Computed values

When the reaction SiH2Cl* + H* → SiH2* + HCl(g) (elimination from an adsorbed fragment; the group's Cl leaves with the other site's H, and its Si atom bonds to that site) at an atom of a step's edge and a top atom bonded to it (Si-SiH2Cl and C-H) on otherwise H-covered 4H-SiC(000-1) with bilayer steps (2.62 nm² cell) is calculated with transition-state theory on r2SCAN+rVV10 (remark: not checked against measurements; the products lie above the transition state), the log10 k (k in s⁻¹) at 1100 °C is 2.6, the log10 k (k in s⁻¹) at 1350 °C is 4.2 and the log10 k (k in s⁻¹) at 1600 °C is 5.4. When a Zn atom (bonded to 4 O; 3.82 Å from the defect) at an O vacancy holding one H (charge +1; as H on metal; the missing O was bonded to 1 In and 3 Zn; nearest metals Zn at 1.8 Å, In at 2.1 Å, Zn at 2.5 Å, Zn at 2.6 Å and Zn at 2.9 Å) in amorphous indium-zinc oxide (1:3 In:Zn) is calculated with HSE06 on r2SCAN geometries (remark: such values missed their lab check; a learned potential made the glass; the sign means little, as η is near 1), the ⁶⁷Zn NMR quadrupolar coupling parameter C_Q is -15.8 MHz. When an O atom (bonded to 2 In and 1 Ga at 1.88 to 2.09 Å) in amorphous indium-gallium oxide (1:5 In:Ga) (sample 3, generated by quenching, no defect introduced) is calculated with r²SCAN (remark: such values missed their lab check; a learned potential made the glass), the C_Q(¹⁷O) is 6.15 MHz and the η (EFG) is 0.42. We ran r²SCAN on an O atom (bonded to 3 Ga; 3.09 Å from the defect) at an O vacancy (charge 0; the missing O was bonded to 2 In and 2 Ga; nearest metals Ga at 1.6 Å, Ga at 1.7 Å, In at 2.6 Å, In at 2.8 Å and Ga at 3.4 Å) in amorphous indium-gallium oxide (2:1 In:Ga) (remark: not checked against measurements; a learned potential made the glass; includes a lasting rearrangement of the glass; with the core hole its sign may differ) and found that its initial-state oxygen 1s core-electron binding energy minus its mean value in the film without defects is 0.62 eV and its O 1s binding energy shift in the initial-state approximation, relative to the same atom without the defect is -0.27 eV. When one impact of a neutral 15 eV Ar atom on GaN(0001) covered with ¾ Cl per top-layer Ga (θ_in = 0°, aimed 0.1 Å from the topmost atom, here Cl, along a line 0.13 Å from Cl 2.1 Å above the top and 0.40 Å from Ga in the top level, surface at 0 K, at peak projectile force) is calculated with RPBE on r2SCAN geometries (remark: not checked against measurements; one trajectory, not a mean), the PE vs. resting slab + distant projectile is 8.60 eV. We ran HSE06 on r2SCAN geometries on the O atom (of those within 4 Å) whose 1s level changes most at an O vacancy (charge +2) in a-Ga2O3 (remark: such values missed their lab check; a learned potential made the glass; some sites aren't minima in HSE06; some sites include a lasting rearrangement of the glass) and found that its mean magnitude of the ¹⁷O quadrupolar coupling constant C_Q over 39 sites is 5.73 MHz, its ¹⁷O C_Q magnitude (min of 39 sites) is 3.66 MHz, its highest absolute value of C_Q(¹⁷O) across 39 sites is 7.75 MHz, its 1σ dispersion in the magnitude of C_Q (e²qQ/h) for ¹⁷O over 39 sites is 1.10 MHz, its site-averaged ¹⁷O quadrupolar coupling magnitude abs(C_Q) over 34 sites bonded to 3 Ga is 5.91 MHz and its site-averaged ¹⁷O quadrupolar coupling magnitude abs(C_Q) over 3 sites bonded to 4 Ga is 3.91 MHz. We ran r²SCAN on a Ga atom (neighbours O at 1.84, 1.86 and 1.88 Å; H at 1.59 Å; nearest metal Ga at 2.97 Å; 1.59 Å from the defect) at an O vacancy holding one H (charge +1; as H on metal; the missing O was bonded to 3 Ga; nearest metals Ga at 1.9 Å, Ga at 1.9 Å, Ga at 2.6 Å, In at 3.2 Å and Ga at 3.3 Å) in amorphous indium-gallium oxide (1:2 In:Ga) (remark: not checked against measurements; a learned potential made the glass; without the cell's charged background, about 0.2 eV higher per unit of positive charge; with the core hole its sign may differ) and found that its initial-state gallium 1s core-electron binding energy minus its mean value in the film without defects is -0.02 eV and its Ga 1s binding energy shift in the initial-state approximation, relative to the same atom without the defect is -0.08 eV. We ran rev-vdW-DF2 on an ordered monolayer of the thiol C11H22S (R-SH → RS* + H*, R = undec-10-enyl, H* on a surface anion) on bare rutile SnO2(110) (3.11 molecules per nm², 2 per cell) (remark: this kind of calculation missed its lab check; sensitive to the slab's thickness; such tilts were far too large) and found that its mean θ_tilt (tail axis to surface normal) is 56 °. When the band of the C-H stretch of CH3 bonded to Si (one mode per cell) at the reacting site after the step SiMe2(NMe2)2 → SiMe2(NMe2)* + NMe2* on adsorbate-free monoclinic HfO2(-111) (1.3 nm² surface cell) is calculated with r2SCAN+rVV10 (remark: not checked against measurements; the product may have lower forms), the infrared intensity I_⊥ (per cell, field perpendicular to the surface plane) is 0.5 km/mol. When the reaction 1/2 F2(g) → F(surface) on Si(111) terminated with 1 ML F (one per top Si atom) and carrying an extra 6.9 F/nm² (1.15 nm² supercell) is calculated with RPBE//r2SCAN+rVV10 (remark: r2SCAN+rVV10 missed its lab check on metals; a rebuilt layer, which a real surface needn't reach), the mean ΔE_rxn from zero up to this coverage is -3.43 eV and the interval-averaged reaction energy (coverage from 5.2/nm² to the current coverage) is -3.44 eV. We ran HSE06 on substitutional vanadium on the Zr site in m-ZrO2 (charge 0, spin 1/2, about C1 symmetry, nucleus: O with 3 Zr at 2.07 to 2.17 Å, 2.69 Å from the atom with the most spin) and found that its ¹⁷O HFC principal value A_ii (lowest in magnitude) is -3.59 MHz, its ¹⁷O A-tensor eigenvalue of intermediate magnitude is -3.75 MHz, its ¹⁷O principal hyperfine coupling constant (largest in magnitude) is -7.67 MHz and its core correction A_1c to the ¹⁷O Fermi-contact hyperfine coupling is 0.59 MHz. We ran harmonic transition-state theory on r2SCAN+rVV10//rev-vdW-DF2 on the reaction Ni(CH2CHCH2)(Cp)* → Ni(Cp)* + CH2CHCH2* on Al-terminated NiAl(100) (remark: the same calculation in rev-vdW-DF2 missed its lab check on barriers; the saddle has no imaginary mode on a rigid slab; the barrier may be too low, as DFT didn't follow the whole path) and found that its log₁₀ of the forward rate constant k_f (s⁻¹) at 200 °C is 11.1, its log₁₀ of the forward rate constant k_f (s⁻¹) at 300 °C is 11.3, its log₁₀ of the forward rate constant k_f (s⁻¹) at 400 °C is 11.5, its log10(k_rev/s⁻¹) at 300 °C, per site at unit coverages is -0.1 and its base-10 logarithm of the reactive sticking coefficient at 300 °C is 0.0. When the reaction Zr* + NH3(g) → Zr(NH3)* at a top Zr atom (originally bonded to 6 F) on a-ZrF4 (1.39 nm² supercell) is calculated with RPBE//r2SCAN+rVV10 (remark: not checked against measurements; one site of one small amorphous model), the ΔE_uptake of the ligand is -0.81 eV. We ran PBEsol on the band of the Ta-N stretch of N bonded to two C and Ta (2 modes per cell) at the reacting site after the step Ta(NMe2)5 → Ta(NMe2)4* + NMe2* on clean (0001) surface of ruthenium (1.0 nm² surface cell) (remark: such values missed their lab check in r2SCAN+rVV10; another conformer than in r2SCAN+rVV10; the product may have lower forms) and found that its intensity-weighted mean harmonic frequency is 326 cm^-1. When B interstitial defect near the interface between SiO2 and the underlying Si3N4 (1.1 Å into the amorphous Si3N4 from interface 2, bonded to 1 N + 2 O at charge +3, bonded to 1 N + 1 O + 1 Si at charge -1) is calculated with r²SCAN (remark: one site in one model; the glass itself may hold the carrier; includes a wider rearrangement of the stack; its rebonding leaves an atom further out short of a bond; the same calculation in HSE06 missed its lab check), the thermodynamic transition level ε(+3/+1) relative to the valence band maximum of amorphous Si3N4 is 0.55 eV. When a 0°-aligned MgBr2-on-GaSe heterobilayer in the AbbA CaB registry (bottom-up stacking notation, uppercase anions, strained into a commensurate 1×1 cell) is calculated with LDA (remark: not checked against measurements), the E_v vs. top-surface vacuum level is -5.796 eV and the conduction band minimum relative to the top vacuum level is -3.799 eV.